At the GGA-PBE level, Zn2STe (P3m1) shows a harmonic mean of the directional hole effective masses of 0.225 m_0.
According to SCAN, 24R-CSi has a harmonic mean of the directional hole effective masses of 0.590 m_0. In the lab, CSi (4H, P63mc) shows a hole mass of 1 m_e (300 K).
At the GGA-PBE level, rhombohedral Bi₂FeO₆Y (R3) shows a harmonic mean of the directional hole effective masses of 3.295 m_0 and a maximum local spin moment of 3.955 μB.
At the rev-vdW-DF2 level, trigonal BN₂Sb (P-3m1) shows a harmonic mean of the directional hole effective masses of 0.594 m_0, a VRH shear modulus G of 35.95 GPa, a modulus of elasticity (Hill average) of 91.91 GPa, a C11 of 359.6 GPa and a C12 of 119.7 GPa.
At the GGA-PBEsol level, monoclinic Ge₂N₈Si₃Sn (Pm) (remark: doubtful) shows a harmonic mean of the directional hole effective masses of 1.954 m_0.
At the GGA-PBE level, monoclinic O₂Si (C2) (remark: doubtful) shows a harmonic mean of the directional hole effective masses of 4.715 m_0.
At the LDA level, hexagonal MoTe₄W (P-6m2) (remark: doubtful) shows a harmonic mean of the directional hole effective masses of 1.374 m_0.
At the r2SCAN+rVV10 level, monoclinic Mo₄Se₇Te (Pm) shows a harmonic mean of the directional hole effective masses of 0.949 m_0.
At the LDA level, CuScS2 (I-42d) shows a harmonic mean of the directional hole effective masses of 1.343 m_0.
According to GGA-PBEsol, trigonal AlGaSb₂ (P3m1) has a harmonic mean of the directional hole effective masses of 0.086 m_0.
At the GGA-PBE level, Ba3TiO5 (I4/mcm) (+1% biaxial strain in the (110) plane) (remark: doubtful) shows a harmonic mean of the directional hole effective masses of 1.285 m_0.
According to r²SCAN, orthorhombic AlGaInN₃ (Imm2) has a harmonic mean of the directional hole effective masses of 0.559 m_0.
At the GGA-PBEsol level, Hf2SnGeO8 (P2) (remark: doubtful) shows a harmonic mean of the directional hole effective masses of 3.396 m_0.
At the WC level, orthorhombic Al₄GaInP₆ (C222) (under uniaxial strain of +1.5% in the [010] direction) shows a harmonic mean of the directional hole effective masses of 0.292 m_0.
According to revPBE+D3(BJ), tetragonal GeMgO₃ (P4mm) (remark: doubtful) has a harmonic mean of the directional hole effective masses of 1.182 m_0.
According to GGA-PBEsol, rhombohedral BaCe₂O₆Sn (R3) (in the Ce₂SnPbO₆ lattice) (remark: doubtful) has a harmonic mean of the directional hole effective masses of 2.074 m_0.